{"formula": "V4AuAlC2", "sg": "P-6m2", "xc": "r2SCAN+SOC", "electronic density of states near the Fermi level (within about 0.2 eV) [states/eV per atom]": 0.489}
{"formula": "ZrPdAg (110)", "sg": "I4mm", "case": "7.4 Å film", "xc": "rev-vdW-DF2", "electronic density of states near the Fermi level (within about 0.2 eV) [states/eV per atom]": 0.688}
{"formula": "HfVS2Se2", "sg": "Cm", "case": "ultrathin sheet, 2 layers", "xc": "DFT-LDA", "electronic density of states near the Fermi level (within about 0.2 eV) [states/eV per atom]": 0.567, "near-E_F spin polarization [%]": 77.35, "maximum local spin moment [μ_B]": 1.048}
{"formula": "Au3GaSn (010)", "sg": "P21/m", "case": "8.4 Å film", "xc": "AM05", "electronic density of states near the Fermi level (within about 0.2 eV) [states/eV per atom]": 0.368}
{"formula": "Y5P4Sb (11-20)", "sg": "R-3m", "case": "8.0 Å film", "xc": "DFT (PBEsol)", "electronic density of states near the Fermi level (within about 0.2 eV) [states/eV per atom]": 0.236}
{"formula": "ScAg8 (100)", "sg": "I4/mmm", "case": "8.6 Å film", "xc": "r2SCAN+SOC", "remark": "doubtful", "electronic density of states near the Fermi level (within about 0.2 eV) [states/eV per atom]": 0.503}
{"formula": "TiNbMo5", "sg": "Fmm2", "xc": "r2SCAN+SOC", "electronic density of states near the Fermi level (within about 0.2 eV) [states/eV per atom]": 0.798}
{"formula": "PtAg2Cu3 (110)", "sg": "Pmmm", "case": "6.6 Å film", "xc": "r2SCAN+SOC", "electronic density of states near the Fermi level (within about 0.2 eV) [states/eV per atom]": 0.337}
{"formula": "Co2Ag2Cu", "sg": "C2/m", "xc": "HSE06 hybrid DFT", "electronic density of states near the Fermi level (within about 0.2 eV) [states/eV per atom]": 0.271, "near-E_F spin polarization [%]": -22.25, "maximum local spin moment [μ_B]": 2.174}
{"formula": "MnPtCuAl", "case": "(110)-oriented slab, about 11 Å thick, with Cd for the outermost Al", "xc": "r2SCAN meta-GGA", "electronic density of states near the Fermi level (within about 0.2 eV) [states/eV per atom]": 0.397, "near-E_F spin polarization [%]": -18.51, "maximum local spin moment [μ_B]": 4.220}
{"formula": "Pd2Au2AgCu2 (001)", "sg": "C2/m", "case": "5.9 Å film", "xc": "DFT (PBEsol)", "remark": "doubtful", "electronic density of states near the Fermi level (within about 0.2 eV) [states/eV per atom]": 0.367}
{"formula": "ScAuIn (10-10)", "sg": "P63/mmc", "case": "4.1 Å film", "xc": "r2SCAN+D3(BJ)-ATM", "electronic density of states near the Fermi level (within about 0.2 eV) [states/eV per atom]": 0.592}
{"formula": "Sc4Pt2Ag", "sg": "R-3m", "case": "(0001) surface, 22.2 Å film", "xc": "DFT-LDA", "electronic density of states near the Fermi level (within about 0.2 eV) [states/eV per atom]": 0.844}
{"formula": "ScGeTe3", "sg": "P21/m", "case": "ultrathin sheet, 2 layers", "xc": "rVV10", "electronic density of states near the Fermi level (within about 0.2 eV) [states/eV per atom]": 0.530}
{"formula": "Ti6GaN", "case": "(11-20)-oriented slab, about 12 Å thick (on the ordered crystal's own axes), with Hf for the outermost Ti", "xc": "mBEEF", "electronic density of states near the Fermi level (within about 0.2 eV) [states/eV per atom]": 1.057}
{"formula": "SrIrBN (100)", "sg": "P4/nmm", "case": "16.9 Å film", "xc": "DFT (PBEsol)", "electronic density of states near the Fermi level (within about 0.2 eV) [states/eV per atom]": 0.494}
{"formula": "Y3Co", "sg": "Pnma", "case": "(001) surface, 6.2 Å film", "xc": "HSE06 hybrid DFT", "electronic density of states near the Fermi level (within about 0.2 eV) [states/eV per atom]": 0.844}
{"formula": "CaMgYZn", "case": "(110)-oriented slab, about 10 Å thick, with Sc for the outermost Ca", "xc": "DFT (PBEsol)", "remark": "doubtful", "electronic density of states near the Fermi level (within about 0.2 eV) [states/eV per atom]": 1.169}
{"formula": "BaZn2Al (11-20)", "sg": "R-3m", "case": "6.6 Å film", "xc": "DFT (PBEsol)", "electronic density of states near the Fermi level (within about 0.2 eV) [states/eV per atom]": 0.610}
{"formula": "CuInSn", "case": "(101)-oriented slab, about 11 Å thick ({111} on the underlying cubic axes), with Pd for the outermost In", "xc": "v2-sregTM", "remark": "doubtful", "electronic density of states near the Fermi level (within about 0.2 eV) [states/eV per atom]": 0.405}
{"formula": "MgZr3Pt2PdAl2 (010)", "sg": "Amm2", "case": "12.4 Å film", "xc": "DFT-LDA", "electronic density of states near the Fermi level (within about 0.2 eV) [states/eV per atom]": 0.777}
{"formula": "CuClI", "sg": "P-1", "xc": "r2SCAN+D4+SOC", "electronic density of states near the Fermi level (within about 0.2 eV) [states/eV per atom]": 0.571}
{"formula": "TiTcCoSn (110)", "sg": "F-43m", "case": "6.5 Å film", "xc": "DFT (PBEsol)", "electronic density of states near the Fermi level (within about 0.2 eV) [states/eV per atom]": 1.011}
{"formula": "Ca2Al3 (100)", "sg": "Fdd2", "case": "5.1 Å film", "xc": "r2SCAN+D4", "electronic density of states near the Fermi level (within about 0.2 eV) [states/eV per atom]": 0.475}